r2SCAN predicts that O substituting for N (site 2 of 2) in Sc5MoN6 (space group C2/m) (1 in 18) has an energy of substitution of -2.57 eV.
PBEsol predicts that tetragonal TiV3Rh4 (space group I4/mmm, tetragonal) has an average volume per atom of 13.6 Å³/atom.